Calculated properties

With HSE06 hybrid DFT, we obtain for Ti2Ta2CN3 (space group Pm) (remark: doubtful: it includes the strain energy of another functional's geometry) a formation energy of -1.13 eV/atom.
With r2SCAN meta-GGA, we obtain for Ga2NbTi3N2 (space group P3m1) a lowest optical phonon at the zone centre (negative if imaginary) of 94.06 cm⁻¹.
With r2SCAN meta-GGA, we obtain for ordered Al0.25Ga0.75P (space group P3m1) (under +5.4% shear between [0001] and [1-100]) (remark: without LO-TO splitting) a highest zone-center phonon frequency of 450 cm-1.
Calculations on InIr2Ge (space group P4/mmm) with MACE-MPA-0 (machine-learned potential) yield a formation energy of -0.10 eV/atom.